formula  space group  case  method  remark  isotropic component of the ⁴⁵Sc hyperfine interaction [MHz]  b(⁴⁵Sc) (where A∥ = a + 2b) [MHz]
cubic Y2O3  Ia-3  Y-site Sc, charge +1, spin 1/2, on the Y site with 6 O at a mean 2.28 Å, about C1 symmetry, nucleus: Sc with 6 O at 2.07 to 2.29 Å, part of the defect, 2.29 Å from the atom with the most spin  HSE06  transition-metal guests' couplings missed their lab check  -11.1  -0.26
monoclinic HfO2  -  pair made of Hf-site Sc and Hf-site Si, charge 0, spin 1/2, about C1 symmetry, nucleus: Sc with 6 O at 2.05 to 2.27 Å, part of the defect, 3.04 Å from the atom with the most spin  r2SCAN on HSE06 geometries  transition-metal guests' couplings missed their lab check; a lower, rearranged state exists  0.42  0.86
wurtzite GaN  P63mc  Mn on Ga's site next to Sc on Ga's site, charge 0, spin 2, about Cs symmetry, nucleus: Sc with 4 N at 2.05 to 2.09 Å, part of the defect, 3.17 Å from the atom with the most spin  DD-PBE0 on HSE06 geometries  transition-metal guests' couplings missed their lab check  0.79  0.56
ordered Hf0.5Zr0.5O2  Pc  pair made of O-site C and Hf-site Sc, polar orthorhombic phase, Hf and Zr in alternate (001) planes, charge +2, spin 1/2, on the O site with 1 Hf and 2 Zr at a mean 2.11 Å, about C1 symmetry, nucleus: Sc with 6 O at 2.04 to 2.17 Å and 1 C at 2.26 Å, part of the defect, 2.26 Å from the atom with the most spin  HSE06  transition-metal guests' couplings missed their lab check  10.6  13.3
cubic MgO  Fm-3m  pair made of Mg-site Li and Mg-site Sc, charge +1, spin 1/2, about Cs symmetry, nucleus: Sc with 6 O at 2.06 to 2.13 Å, part of the defect, 3.6 Å from the atom with the most spin  DD-PBE0 on HSE06 geometries  transition-metal guests' couplings missed their lab check; HSE06, which gave the structure, may spread the hole too far  -0.59  0.34